Simulation summary

monoclinic Be₂Sn₂As₃P (C2) | r²SCAN | beryllium electric field gradient (V_zz) -0.118 ×10²¹ V/m² | beryllium electric field gradient (EFG) asymmetry parameter 0.34 | magnitude of the Be quadrupole coupling constant 0.151 MHz | highest Be NQR frequency 0.077 MHz | tin electric field gradient (V_zz) 1.37 ×10²¹ V/m² | tin electric field gradient (EFG) asymmetry parameter 0.90
Sr4As (Pm-3m) | r²SCAN+rVV10 | saturation magnetisation μ_0M_s 0.057 T | spin polarisation at the Fermi level -67 %
tetragonal rhodium zinc arsenide (Rh₄Zn₃As) (P4/mmm) | r²SCAN | free-carrier plasma frequency 4.12 eV | rms band velocity at the Fermi level 5.58 ×10⁵ m/s | bulk resistivity × electron mean free path 21.4 ×10⁻¹⁶ Ω m² | plasma frequency along the direction where it is lowest 3.90 eV | ħω_p (max) 4.22 eV | electrical resistivity times electron mean free path (ρ·λ) for transport along the best axis 21.1 ×10⁻¹⁶ Ω m²
rhombohedral Y₂PbAt₂ (R3̄m) | HSE | calculated smallest direct gap 1.02 eV | calculated energy gap including spin-orbit interaction 0.00 eV
orthorhombic Tl₂NiCl₃F (Immm) | r²SCAN+U shifted to the HSE06 gap | refractive index extrapolated to infinite wavelength 2.02 | ε_∞ 4.09 | n(589 nm) 2.09 | long-wavelength birefringence 0.053 | birefringence at a wavelength of 589 nm 0.058 | V_d 21
orthorhombic cesium manganese sulfide (Cs₂Mn₃S₄) (Ibam) | r²SCAN+rVV10 | shear elastic modulus 19.6 GPa | Young's modulus 49.0 GPa | Poisson's ratio 0.25 | volumetric mass density 4.00 g/cm^3 | inverse volume compressibility 32.3 GPa | universal anisotropic index 0.09; vs lab value: density 3.83 g/cm³ (orthorhombic, single crystal, pycnometry)
orthorhombic intermetallic V₆Mo₅Mn (Immm) | r²SCAN | closest V–Mo contact distance 2.62 angstrom | closest V–Mn contact distance 2.63 angstrom
trigonal Ta₃NbC₂As₂ (P3m1) | r²SCAN (remark: metallic, and in good metals electrons carry most of the heat) | B/G 1.67 | v_l 5.89 km/s | transverse sound velocity 3.40 km/s | average speed of sound 3.77 km/s | Debye temperature (Θ_D) 463 K | minimum lattice contribution to the thermal conductivity 1.2 W/m-K
orthorhombic bismuth gallium oxide (BiGaO₃) (Pnma) | r²SCAN | closest Ga–O contact distance 2.00 angstrom | closest Bi–O contact distance 2.31 angstrom
orthorhombic intermetallic Li₃Au₅ (Cmmm) | r²SCAN | density of states at the Fermi level with spin-orbit coupling 0.23 per eV per atom
tetragonal intermetallic CaY₃Ru₂ (P4/mmm) | r²SCAN | per-atom electron population of the occupied Y(4d) states 2.0 | normalized first moment of the occupied Y 4d projected density of states about E_F -1.69 eV | per-atom electron population of the occupied Ru(4d) states 7.5 | normalized first moment of the occupied Ru 4d projected density of states about E_F -1.67 eV
tetragonal scandium nickel aluminum boride (Sc₂Ni₅AlB₂) (P4/mbm) | r²SCAN | mean interband ε″ (800–2500 nm) 29